Calculated properties

Compound; Space group; System; Functional; Mean atomic volume [A^3/atom]
SrAlBi2; P4/mmm; -; HISS+SOC; 30
Pd2CuNiIn4Bi2; P3m1; periodic 1/1 multilayer; MACE-MPA-0 (machine-learned potential); 22